1. a free-standing (210) film of 4 cation layers cut from brookite (Pbca) TiO2, indexed on a 9.2 × 5.4 × 5.1 Å cell, with 4 HF taken up on each face per 73 Å² cell: r2SCAN on r2SCAN+rVV10 geometries (remark: not checked against measurements; sensitive to the arrangement of H) absolute electrostatic potential energy difference between the vacuum regions on either side of the slab 0.00 eV